Computed values

WC predicts that CdPb5SeTe5 (space group P3m1, #156) (on the lattice of Pb5ZnSeTe5) has a calculated band gap E_g of 0.6 eV.